DFT results

DFT-PBEsol predicts that the band of the antisymmetric N-H stretch of NH2 bonded to Si (4 modes per cell) at the reacting site before the step N-H* + MoO2Cl2 → N-MoO2Cl* + HCl on (NH2 + H)/Si(100)-(2×1) with one pair on every dimer and all pairs oriented alike along the row (1.2 nm² surface cell) has a harmonic vibrational frequency (intensity-weighted average) of 3485 cm⁻¹.